Computed values

Zr4Cr3N7 (C2/m) was studied in MACE-MPA-0 (machine-learned potential), where its G_VRH equals 106.0 GPa, its polycrystalline Young's modulus (Hill) equals 273.8 GPa, its Poisson's ratio (Hill) equals 0.291, its polycrystalline P-wave velocity equals 7.254 km s⁻¹, its polycrystalline shear wave velocity equals 3.936 km s⁻¹ and its ΘD (elastic) equals 592.8 K. ordered Hg0.2Zn0.8S (R3m) was studied in PET-MAD-S 1.6 (machine-learned potential), where its G_VRH equals 27.90 GPa, its polycrystalline Young's modulus (Hill) equals 73.85 GPa, its Poisson's ratio (Hill) equals 0.324, its polycrystalline P-wave velocity equals 4.635 km s⁻¹, its polycrystalline shear wave velocity equals 2.367 km s⁻¹ and its ΘD (elastic) equals 287.3 K.